First-principles data

We ran harmonic transition-state theory on optB88-vdW//rev-vdW-DF2 on HCHO* dissociating to HCO* + H* on Ru(0001) at 3.1 Me-amd/nm² (1.59 nm² cell, Me-amd: N,N'-dimethylacetamidinate) (remark: the same calculation in rev-vdW-DF2 missed its lab check on clean surfaces' barriers; any barrier to entering the layer is left out) and found that its base-10 logarithm of the reaction probability per incident gas molecule at 300 °C, if not blocked by the layer is 0.0.
We ran harmonic transition-state theory on rev-vdW-DF2 on the reaction HCOOH* → HCO* + OH* on Mo(110) precovered with 5.3 I per nm² (1.12 nm² cell) (remark: this method missed its lab check on clean surfaces' barriers; the layer rearranges into a higher form than its reference, and a lower one may exist; any barrier to entering the layer is left out) and found that its base-10 logarithm of the reaction probability per incident gas molecule at 300 °C, if not blocked by the layer is -0.2.